Calculated properties

Task: estimate the r²SCAN+rVV10 shifted to the HSE06 gap result for oxammite ((NH₄)₂C₂O₄·H₂O).
Answer: photon energy at which the direct absorption coefficient reaches 1 μm⁻¹ 5.70 eV, calculated absorption onset relative to the band gap 0.62 eV, photon energy at which the direct absorption coefficient reaches 10 μm⁻¹ 6.57 eV, α_dir(589 nm) 0.00 per μm and ideal solar conversion efficiency of a 0.5 micron thick PV cell without phonon-assisted absorption 0.0 %

Task: estimate the r²SCAN shifted to the HSE06 gap result for Y6ZnSi2S14 (P3).
Answer: photon energy at which the direct absorption coefficient reaches 1 μm⁻¹ 3.39 eV, calculated absorption onset relative to the band gap 0.30 eV, photon energy at which the direct absorption coefficient reaches 10 μm⁻¹ 3.74 eV, α_dir(589 nm) 0.00 per μm and ideal solar conversion efficiency of a 0.5 micron thick PV cell without phonon-assisted absorption 2.0 %

Q: What does r²SCAN+rVV10 shifted to the HSE06 gap give for PaLaCa₂S₆ (R3, #146)?
A: The photon energy at which the direct absorption coefficient reaches 1 μm⁻¹ is 3.43 eV, the calculated absorption onset relative to the band gap is 0.07 eV, the photon energy at which the direct absorption coefficient reaches 10 μm⁻¹ is 3.64 eV, the α_dir(589 nm) is 0.00 per μm and the ideal solar conversion efficiency of a 0.5 micron thick PV cell without phonon-assisted absorption is 1.5 %.

Task: estimate the r²SCAN+rVV10 shifted to the HSE06 gap result for Na₆Si₂Se₇ (C2/c, #15).
Answer: photon energy at which the direct absorption coefficient reaches 1 μm⁻¹ 3.61 eV, calculated absorption onset relative to the band gap 0.29 eV, photon energy at which the direct absorption coefficient reaches 10 μm⁻¹ 4.02 eV, α_dir(589 nm) 0.00 per μm and ideal solar conversion efficiency of a 0.5 micron thick PV cell without phonon-assisted absorption 1.0 %

Task: estimate the r²SCAN+rVV10 shifted to the HSE06 gap result for C16H10BrNO3 (P-1).
Answer: photon energy at which the direct absorption coefficient reaches 1 μm⁻¹ 2.85 eV, calculated absorption onset relative to the band gap 0.14 eV, photon energy at which the direct absorption coefficient reaches 10 μm⁻¹ 2.95 eV, α_dir(589 nm) 0.00 per μm and ideal solar conversion efficiency of a 0.5 micron thick PV cell without phonon-assisted absorption 6.1 %

Q: What does r²SCAN+U shifted to the HSE06 gap give for MoMgBaF₇ (P2₁/c, #14)?
A: The photon energy at which the direct absorption coefficient reaches 1 μm⁻¹ is 6.74 eV, the calculated absorption onset relative to the band gap is 2.13 eV, the photon energy at which the direct absorption coefficient reaches 10 μm⁻¹ is 7.76 eV, the α_dir(589 nm) is 0.00 per μm and the ideal solar conversion efficiency of a 0.5 micron thick PV cell without phonon-assisted absorption is 0.0 %.

Q: What does r²SCAN+U shifted to the HSE06 gap give for Ta₂NiMg₂O₈ (C2/c, #15)?
A: The photon energy at which the direct absorption coefficient reaches 1 μm⁻¹ is 5.34 eV, the calculated absorption onset relative to the band gap is 0.42 eV, the photon energy at which the direct absorption coefficient reaches 10 μm⁻¹ is 5.63 eV, the α_dir(589 nm) is 0.00 per μm and the ideal solar conversion efficiency of a 0.5 micron thick PV cell without phonon-assisted absorption is 0.0 %.

Task: estimate the r²SCAN shifted to the HSE06 gap result for PbBiVO5 (C2/m).
Answer: photon energy at which the direct absorption coefficient reaches 1 μm⁻¹ 3.95 eV, calculated absorption onset relative to the band gap 0.26 eV, photon energy at which the direct absorption coefficient reaches 10 μm⁻¹ 4.42 eV, α_dir(589 nm) 0.00 per μm and ideal solar conversion efficiency of a 0.5 micron thick PV cell without phonon-assisted absorption 0.0 %

Task: estimate the r²SCAN+rVV10 shifted to the HSE06 gap result for Ba4OSe3 (Pmm2).
Answer: photon energy at which the direct absorption coefficient reaches 1 μm⁻¹ 2.98 eV, calculated absorption onset relative to the band gap 0.23 eV, photon energy at which the direct absorption coefficient reaches 10 μm⁻¹ 3.48 eV, α_dir(589 nm) 0.00 per μm and ideal solar conversion efficiency of a 0.5 micron thick PV cell without phonon-assisted absorption 4.8 %

Task: estimate the r²SCAN shifted to the HSE06 gap result for La₄CaSi₃O₁₃ (P6₃, #173).
Answer: photon energy at which the direct absorption coefficient reaches 1 μm⁻¹ 6.63 eV, calculated absorption onset relative to the band gap 0.14 eV, photon energy at which the direct absorption coefficient reaches 10 μm⁻¹ 6.98 eV, α_dir(589 nm) 0.00 per μm and ideal solar conversion efficiency of a 0.5 micron thick PV cell without phonon-assisted absorption 0.0 %

Task: estimate the r²SCAN shifted to the HSE06 gap result for Cr₂GaKO₈ (P-3, #147).
Answer: photon energy at which the direct absorption coefficient reaches 1 μm⁻¹ 4.04 eV, calculated absorption onset relative to the band gap 0.15 eV, photon energy at which the direct absorption coefficient reaches 10 μm⁻¹ 4.13 eV, α_dir(589 nm) 0.00 per μm and ideal solar conversion efficiency of a 0.5 micron thick PV cell without phonon-assisted absorption 0.0 %

Task: estimate the r²SCAN shifted to the HSE06 gap result for Be₂CuCsF₈ (R-3, #148).
Answer: photon energy at which the direct absorption coefficient reaches 1 μm⁻¹ 3.25 eV, calculated absorption onset relative to the band gap 0.01 eV, photon energy at which the direct absorption coefficient reaches 10 μm⁻¹ 3.27 eV, α_dir(589 nm) 0.00 per μm and ideal solar conversion efficiency of a 0.5 micron thick PV cell without phonon-assisted absorption 2.4 %

Q: What does r²SCAN+U+rVV10 shifted to the HSE06 gap give for C₄H₁₂CoO₉ (Cc, #9)?
A: The photon energy at which the direct absorption coefficient reaches 1 μm⁻¹ is 4.16 eV, the calculated absorption onset relative to the band gap is 0.09 eV, the photon energy at which the direct absorption coefficient reaches 10 μm⁻¹ is 4.22 eV, the α_dir(589 nm) is 0.00 per μm and the ideal solar conversion efficiency of a 0.5 micron thick PV cell without phonon-assisted absorption is 0.0 %.

Task: estimate the r²SCAN shifted to the HSE06 gap result for TiPr₂O₅ (Pnma, #62) (remark: 4f levels left out).
Answer: photon energy at which the direct absorption coefficient reaches 1 μm⁻¹ 5.30 eV, calculated absorption onset relative to the band gap 0.14 eV, photon energy at which the direct absorption coefficient reaches 10 μm⁻¹ 5.49 eV, α_dir(589 nm) 0.00 per μm and ideal solar conversion efficiency of a 0.5 micron thick PV cell without phonon-assisted absorption 0.0 %

Q: What does r²SCAN+rVV10 shifted to the HSE06 gap give for FrLuHgS3 (Cmcm)?
A: The photon energy at which the direct absorption coefficient reaches 1 μm⁻¹ is 3.01 eV, the calculated absorption onset relative to the band gap is 0.10 eV, the photon energy at which the direct absorption coefficient reaches 10 μm⁻¹ is 3.94 eV, the α_dir(589 nm) is 0.00 per μm and the ideal solar conversion efficiency of a 0.5 micron thick PV cell without phonon-assisted absorption is 4.6 %.

Task: estimate the r²SCAN shifted to the HSE06 gap result for BaCaH₂P₂O₈ (P2₁/c, #14).
Answer: photon energy at which the direct absorption coefficient reaches 1 μm⁻¹ 8.16 eV, calculated absorption onset relative to the band gap 0.85 eV, photon energy at which the direct absorption coefficient reaches 10 μm⁻¹ 8.50 eV, α_dir(589 nm) 0.00 per μm and ideal solar conversion efficiency of a 0.5 micron thick PV cell without phonon-assisted absorption 0.0 %

Task: estimate the r²SCAN+U shifted to the HSE06 gap result for AmCrTeO₆ (P-31c, #163).
Answer: photon energy at which the direct absorption coefficient reaches 1 μm⁻¹ 3.32 eV, calculated absorption onset relative to the band gap 0.05 eV, photon energy at which the direct absorption coefficient reaches 10 μm⁻¹ 4.53 eV, α_dir(589 nm) 0.00 per μm and ideal solar conversion efficiency of a 0.5 micron thick PV cell without phonon-assisted absorption 1.4 %

Task: estimate the r²SCAN+rVV10 shifted to the HSE06 gap result for PaRb₂I₅Cl (I4mm, #107).
Answer: photon energy at which the direct absorption coefficient reaches 1 μm⁻¹ 4.21 eV, calculated absorption onset relative to the band gap 0.97 eV, photon energy at which the direct absorption coefficient reaches 10 μm⁻¹ 5.19 eV, α_dir(589 nm) 0.00 per μm and ideal solar conversion efficiency of a 0.5 micron thick PV cell without phonon-assisted absorption 0.1 %

Q: What does r²SCAN shifted to the HSE06 gap give for Zr(C₂O₄)(OH)₂ (C2/c, #15)?
A: The photon energy at which the direct absorption coefficient reaches 1 μm⁻¹ is 5.37 eV, the calculated absorption onset relative to the band gap is 0.30 eV, the photon energy at which the direct absorption coefficient reaches 10 μm⁻¹ is 5.71 eV, the α_dir(589 nm) is 0.00 per μm and the ideal solar conversion efficiency of a 0.5 micron thick PV cell without phonon-assisted absorption is 0.0 %.

Q: What does r²SCAN shifted to the HSE06 gap + spin-orbit coupling give for K₃H₂I₃ (C2/m, #12)?
A: The photon energy at which the direct absorption coefficient reaches 1 μm⁻¹ is 5.03 eV, the calculated absorption onset relative to the band gap is 0.02 eV, the photon energy at which the direct absorption coefficient reaches 10 μm⁻¹ is 5.75 eV, the α_dir(589 nm) is 0.00 per μm and the ideal solar conversion efficiency of a 0.5 micron thick PV cell without phonon-assisted absorption is 0.0 %.

Task: estimate the r²SCAN shifted to the HSE06 gap result for AlScZnO₄ (Imma, #74).
Answer: photon energy at which the direct absorption coefficient reaches 1 μm⁻¹ 5.25 eV, calculated absorption onset relative to the band gap 0.05 eV, photon energy at which the direct absorption coefficient reaches 10 μm⁻¹ 6.22 eV, α_dir(589 nm) 0.00 per μm and ideal solar conversion efficiency of a 0.5 micron thick PV cell without phonon-assisted absorption 0.0 %

Q: What does r²SCAN shifted to the HSE06 gap give for K2NaNpO4 (P2/m)?
A: The photon energy at which the direct absorption coefficient reaches 1 μm⁻¹ is 3.47 eV, the calculated absorption onset relative to the band gap is 0.16 eV, the photon energy at which the direct absorption coefficient reaches 10 μm⁻¹ is 3.49 eV, the α_dir(589 nm) is 0.00 per μm and the ideal solar conversion efficiency of a 0.5 micron thick PV cell without phonon-assisted absorption is 1.3 %.

Task: estimate the r²SCAN shifted to the HSE06 gap result for Ta₂SrBa₃O₉ (P6₃/mmc, #194).
Answer: photon energy at which the direct absorption coefficient reaches 1 μm⁻¹ 5.70 eV, calculated absorption onset relative to the band gap 0.22 eV, photon energy at which the direct absorption coefficient reaches 10 μm⁻¹ 6.27 eV, α_dir(589 nm) 0.00 per μm and ideal solar conversion efficiency of a 0.5 micron thick PV cell without phonon-assisted absorption 0.0 %

Q: What does r²SCAN shifted to the HSE06 gap give for MgCd₃Se₄O₁₂ (P-1, #2)?
A: The photon energy at which the direct absorption coefficient reaches 1 μm⁻¹ is 5.42 eV, the calculated absorption onset relative to the band gap is 0.09 eV, the photon energy at which the direct absorption coefficient reaches 10 μm⁻¹ is 5.78 eV, the α_dir(589 nm) is 0.00 per μm and the ideal solar conversion efficiency of a 0.5 micron thick PV cell without phonon-assisted absorption is 0.0 %.